SnTaNbO6 in P-31c | DFT-r2SCAN | cell volume per atom 14.0 Å³/atom
Ag₂CoLa₈ in C2/m | DFT-r2SCAN | cell volume per atom 32.8 Å³/atom